Computed values

[r2SCAN] MoWGeSi3 (Cmcm): lattice constant a = 4.575 Å, lattice constant b = 7.898 Å, lattice constant c = 9.163 Å
[HSEsol] Mn2GeI6 (P-31m) (remark: not the ground state): computed band gap = 3.2 eV
[HSE06] sphalerite zinc telluride, Mo-on-Zn substitution, on 1 of 16 sublattice sites: lattice constant a = 6.150 Å, mean distance from the doped site to its 4 nearest neighbours = 2.663 Å, change in volume per atom = 0.241 %
[HSE06] indium gallium aluminum arsenide (InGaAl4As6) (Pm), neutral In antisite on the Al site (site 2 of 4), 24 atoms/cell: computed widest gap near the Fermi level = 1.847 eV, computed gap between filled and empty levels = 1.847 eV
[r2SCAN] radium magnesium antimonide (Ra2MgSb2) (Ibam), Sn-on-Sb substitution, on 1 of 12 sublattice sites (remark: doubtful): computed widest gap near the Fermi level = 0.472 eV
[r2SCAN] Zr3CoGe2 (Pnma), (001) surface, 10.4 Å film: work function = 4.1 eV
[r2SCAN] FeRbS2O8 (P-3), neutral native Fe interstitial, 36 atoms/cell (remark: not the ground state): net spin moment of the cell = 17 μB
[HSE06+D3(BJ)] hafnium platinum sulfide (Hf2PtS6) (P-3m1), I-on-S substitution (site 3 of 3), on 1 of 24 sublattice sites: substitution energy = 1.1 eV